single Pt adatom at a square-microfacet (A-type) step on the Cu(111) surface
functional: r²SCAN+rVV10
remark: this method missed its lab check on metal adatoms; the adatom is metastable, as it's lower once it enters or rearranges the surface
adsorption energy at the step's foot, from the free atom (negative if bound): -5.945 eV

single Sn adatom at a square-microfacet (A-type) step on the Ir(111) surface
functional: r²SCAN+rVV10
remark: this method missed its lab check on metal adatoms
adsorption energy at the step's foot, from the free atom (negative if bound): -6.176 eV